Computed values

Cu(100) (clean surface), ordered monolayer of the amine C10H6F17N (R-NH2 → RNH2*, R = 1H,1H,2H,2H-perfluorodecyl), 3.16 molecules/nm², 1 per cell by BEEF-vdW on rev-vdW-DF2 geometries (remark: this kind of calculation missed its lab check; such changes were mostly too negative) => work function difference (coated minus uncoated) -0.71 eV